Formula, Space group, System, Theory, Result
Ca3MgW4O16 (calcium magnesium tungsten oxide), C2, -, MACE-MPA-0 (machine-learned potential), volume 13.1 Å³ per atom
Al3GaP4S12Se4, P1, -, PET-MAD-S 1.6 (machine-learned potential), volume 23.9 Å³ per atom
Cd5S2Te3, R-3m, -, r2SCAN, formation energy -0.47 eV per atom
WTiSn2Te8 (tungsten titanium tin telluride), C2/m, -, PET-OMAD-S (machine-learned potential), volume 30.4 Å³ per atom
Nb-Ru compound Nb7Ru, Im-3m, +4.5% uniaxial strain parallel to [001], AM05, density of states within about 0.2 eV of the Fermi level 1.062 states/eV per atom
Ta-W compound TaW2, P6_3/mmc, -, r2SCAN+SOC, density of states within about 0.4 eV of the Fermi level 0.723 states/eV per atom
CBr2O4, Pna2_1, -, r2SCAN+rVV10, volume 16.0 Å³ per atom
ScPS2, C2/c, -, PBEsol, formation energy -0.93 eV per atom